Computed values

interstitial oxygen just below the silicon-terminated (011) surface of IrSi, axes b < a < c, the most weakly bound atom of an adsorbed layer of 5.1 O atoms/nm² (4 per cell), with the others left on the surface, most stable site up to 2.15 Å deep / rev-vdW-DF2 (remark: the layer reconstructs the surface, and other reconstructions may be lower; a whole plane shifted sideways, so it may depend on the slab's size; metastable, as a structure with another adatom moved lies lower) / Δz of O from the topmost clean-surface atoms (positive outward): -1.70 Å / nearest O–Si separation: 1.70 Å / nearest O–Ir separation: 2.11 Å / shortest distance from this oxygen atom to another oxygen atom of the layer: 2.69 Å / Bader charge on O: -1.21 e
Al, Va$_{Al}$–Mg$_{Al}$, in the lowest-lying minimum on its diffusion path / r²SCAN (remark: a rival form or path lies close; the same calculation in PBEsol missed its lab check) / minimum principal component of the elastic dipole tensor (positive = expansive): 0.6 eV / second-largest principal component of the elastic dipole tensor (positive if the defect expands the lattice): 0.8 eV / maximum eigenvalue of the elastic dipole tensor P$_{ij}$ (positive = expansive): 0.8 eV
gas-phase dissociative ionization e⁻ + SiMe3(OiPr) → SiMe3⁺ + OiPr + 2 e⁻ / B2GP-PLYP-D3(BJ)//ωB97X-D3(BJ) (remark: not checked against measurements) / thermochemical onset at 0 K: 11.28 eV
ZnO:Ge (P6₃mc) with [Ge] = 8.8×10²⁰ cm⁻³ (2.08% of Zn sites), periodic charge-neutral doping, pristine r2SCAN lattice constants, SOC not included / HSE06 on r²SCAN geometries (remark: not checked against measurements) / folding-corrected band slope dE/dk at the Fermi surface relative to the undoped band's: 1.03 / unfolded spectral weight at the Fermi level: 92 % / site-projected band weight on Ge (Fermi surface): 2.5 % / wavefunction weight of the undoped band on the replaced atom at k$_{F}$: 0.9 %
[Zn(C$_{3}$H$_{4}$N$_{2}$)$_{2}$(H$_{2}$O)$_{4}$]2+ in water, octahedral, singlet, ligand bound by 2 ring N, protonated at ring N ×2; ligand, in any protonation state: pyrazole / B3LYP-D4/C-PCM with no outer waters / bond distance from Zn to the endocyclic N atom of the ligand: 2.081 Å / distance from Zn to the nearest coordinated water oxygen: 2.155 Å / largest Zn–O$_{w}$ bond distance: 2.201 Å
CH$_{2}$CH(ads) → CH$_{2}$C(ads) + H(ads) on Si-terminated Mo$_{5}$Si$_{3}$(110) / rev-vdW-DF2 (remark: not checked against measurements) / ΔE of reaction with adsorbates at infinite separation: -0.21 eV
NiSi$_{2}$ (space group Fm$\bar{3}$m, no. 225), free-standing (111) nanofilm (thickness 0.93 nm), 9 atomic planes, both surfaces ending in Si 0.78 Å above the adjacent Ni plane as cut / r²SCAN / geometry-optimised interlayer separation (layers 1 and 2 from the top): 0.707 Å / geometry-optimised interlayer separation (layers 2 and 3 from the top): 0.703 Å / geometry-optimised interlayer separation (layers 3 and 4 from the top): 1.584 Å
dissociation of adsorbed SiHCH3 into SiCH3* and H* on Si-terminated Mo3Si(110) / RPBE//rev-vdW-DF2 (remark: the top lies below the separated reactants or products) / forward barrier E$_{a}$,fwd, referenced to the adsorbed reactant: 0.19 eV
In-Ga-O in the amorphous phase (In:Ga at. ratio 3:1), O atom (bonded to 2 In and 1 Ga; 3.64 Å from the defect) at interstitial H (charge +1; as a hydroxyl; nearest metals Ga at 2.4 Å, In at 2.5 Å, Ga at 2.5 Å, In at 2.6 Å and In at 3.3 Å) / r²SCAN (remark: not checked against measurements; a learned potential made the glass; without the cell's charged background, about 0.2 eV higher per unit of positive charge; with the core hole its sign may differ) / O 1s XPS binding energy shift (initial-state approximation) referenced to the mean of all O sites in the defect-free film: -0.14 eV / O 1s binding energy shift in the initial-state approximation, relative to the same atom without the defect: 0.16 eV
Ru (space group Fm$\bar{3}$m, no. 225), Cu solute atom at an Ru lattice site, coherent TB on (111), / r²SCAN / Bader charge of Cu at the site nearest the fault plane: 0.07 e / d$_{min}$(Cu–X) at the site nearest the fault plane, X = any neighboring atom: 2.665 Å / Q$_{Bader}$(Cu), far from the fault: 0.06 e / nearest-neighbor distance of Cu far from the fault: 2.697 Å / relaxation volume at a bulk-like site far from the fault plane: -1.1 Å³
stack of amorphous SiO2 on β-Ga2O3(010), at interface 1 / HISS (remark: one small model of the interface; the same calculation in HSE06 missed its lab check) / valence band offset (VBM of β-Ga2O3 less that of amorphous SiO2): 0.56 eV / conduction band offset (CBM of amorphous SiO2 less that of β-Ga2O3): 2.62 eV
a-SiO$_{2}$ (4.1 OH/nm²), bis(tert-butylimido)bis(dimethylamido)molybdenum adsorbed on a full inhibitor layer of acetic acid (bound by AcOH + OH* → C2H3O2* + H2O; 3.4 per nm²), less one molecule per cell,, in-plane cell area 1.45 nm² / transition-state theory on ωB97M-V//r²SCAN+rVV10 (remark: not checked against measurements; one patch of a glass that a learned potential made; the slab has a lower form; with estimated vibrations) / Arrhenius activation energy of molecular desorption at 250 °C: 0.95 eV / log10 of the first-order rate constant for molecular desorption in s⁻¹ at 150 °C: 8.4 / log10 of the first-order rate constant for molecular desorption in s⁻¹ at 250 °C: 10.6 / log10 of the first-order rate constant for molecular desorption in s⁻¹ at 350 °C: 12.0
amorphous InGaZnO_x (In/Ga/Zn molar ratio 2/2/1), O atom (bonded to 1 In and 2 Ga; 1.69 Å from the defect) at interstitial H (charge +1; as a hydroxyl; nearest metals Ga at 2.3 Å, Ga at 2.5 Å, Ga at 2.5 Å, In at 2.6 Å and Zn at 3.0 Å) / r²SCAN (remark: such values missed their lab check; a learned potential made the glass) / ¹⁷O NMR quadrupolar coupling parameter C_Q: 4.11 MHz / asymmetry parameter of the nuclear quadrupole interaction: 0.77
MgO, Co$_{Mg}$, ground-state configuration in each charge state / HSEsol (remark: the supercell may bias an open shell's anisotropy; not checked against measurements) / slope of the defect formation energy versus biaxial strain in the (001) plane (tensile positive) for charge state 0: -5 meV/% / formation energy change per unit tensile strain under [110] uniaxial stress, defect charge 0: -3 meV/%
In-Ga-O in the amorphous phase (In:Ga at. ratio 1:1), In atom (neighbours O at 2.01, 2.11, 2.14, 2.16, 2.29 and 2.45 Å; nearest metal Ga at 3.10 Å; 2.45 Å from the defect) at an O vacancy (charge +2; the missing O was bonded to 1 In and 2 Ga; nearest metals Ga at 1.9 Å, In at 2.5 Å, Ga at 2.7 Å, In at 3.4 Å and Ga at 3.5 Å) / HSE06 on r²SCAN geometries (remark: such values missed their lab check, which had only other elements; a learned potential made the glass; includes a lasting rearrangement of the glass; the sign means little, as η is near 1) / nuclear quadrupole interaction constant C_Q(¹¹⁵In): -302 MHz / asymmetry parameter of the nuclear quadrupole interaction: 0.99
single Li atom on suspended single-layer 1T-HfSe$_{2}$ with one V_Se in the top face, adsorption from the upper side, relaxed / r²SCAN+rVV10 (remark: this method missed its lab check) / out-of-plane position relative to the sheet center plane: 2.33 Å
substitutional Hf impurity at a lattice site 4.0 Å beneath the (110) surface of Rh / rev-vdW-DF2 / Δz of Hf from the topmost clean-surface atoms (positive outward): -3.86 Å / off-site displacement of Hf: 0.09 Å / nearest Hf–Rh separation: 2.69 Å / Bader charge on Hf: 1.58 e / largest atomic displacement in the host lattice: 0.11 Å
polar o-ZrO$_{2}$ with 18.8% of the cations replaced by Ti, 0 GPa, one Zr$_{26}$Ti$_{6}$O$_{64}$ quasirandom supercell, spatially uniform +P to −P switching, cross-plane oxygen motion through Pbcm / r²SCAN (remark: the same calculation in r2SCAN+rVV10 missed its lab check; real films switch at far lower fields) / intrinsic E$_{c}$ from the steepest slope of the path (forward): 11.3 MV/cm / backward-switching intrinsic E$_{c}$, from the steepest gradient of the energy–polarization path: 11.6 MV/cm
system of two uncharged Ni atoms in free space, head-on impact, CM-frame energies, lowest electronic state obtained / scalar-relativistic ωB97M-V (remark: not checked against measurements) / r$_{min}$ at 1 eV: 1.681 Å / r$_{min}$ at 3 eV: 1.567 Å / r$_{min}$ at 10 eV: 1.386 Å / r$_{min}$ at 30 eV: 1.181 Å / r$_{min}$ at 100 eV: 0.947 Å / r$_{min}$ at 300 eV: 0.732 Å
the gas-phase dissociative ionization e⁻ + Ni(CO)2(NCMe) → Ni(CO)2 + MeCN⁺ + 2 e⁻, NCMe: acetonitrile / B2GP-PLYP-D3(BJ)//ωB97X-D3(BJ) (remark: not checked against measurements) / thermochemical onset at 0 K: 13.42 eV
BuNH2 adsorbed on diamond(100)-(2×1), with one H on each dimer atom, undissociated, 0.99 molecules/nm² / rev-vdW-DF2//r²SCAN+rVV10 (remark: not checked against measurements) / adsorption energy, negative when adsorption is favourable: -0.38 eV
the reaction CH2NC* → CHNC* + H* on Mo(111) / RPBE//rev-vdW-DF2 (remark: not checked against measurements) / ΔE of reaction with adsorbates at infinite separation: -0.40 eV
clean TiN(100), surface N atom (bonded to 5 Ti, and to Mo of the adsorbate; level with the adsorbate-free surface's top heavy atom) beside the adsorbed product of the step MoF6 → MoF5* + F*, surface coverage 0.86 nm⁻² / RPBE ΔSCF on r²SCAN+rVV10 geometries (remark: its lab check passed, but had no case like this; the program warned about the relaxation's electronic state; may be in another magnetic state; the product may have lower forms) / E$_{B}$(N 1s) (E$_{F}$ = 0, calibrated to one experimental line): 396.99 eV / E$_{B}$(N 1s) − E$_{B}$(substrate N 1s): -0.23 eV
elementary step SiCl$_{3}$I* → SiCl$_{2}$I* + Cl* at the Ni/Si-terminated (111) surface of NiSi / optB88-vdW//rev-vdW-DF2 (remark: the same calculation in rev-vdW-DF2 missed its lab check) / forward barrier E$_{a}$,fwd, referenced to the adsorbed reactant: 0.70 eV / saddle-point energy with respect to the gaseous reactant: 0.03 eV